α-cristobalite SiO2(101) with 4.9 single silanols per nm², C atom (in C2H6O2Sb; bonded to 3 H and C) of the adsorbed product of the step O-Sb(OEt)2* + H2O → O-Sb(OH)(OEt)* + EtOH (earlier: Sb(OEt)3 binds at O-H and loses OEt as EtOH), coverage 0.61 per nm² | HSE06 ΔSCF on r²SCAN+rVV10 geometries (remark: not checked against measurements; the product may have lower forms; less sure, as electrons probably drifted into a level that the hole pulls down) | core-level C 1s binding-energy shift (relative to C bonded to 3 H and C in gaseous Sb(OEt)3) 0.14 eV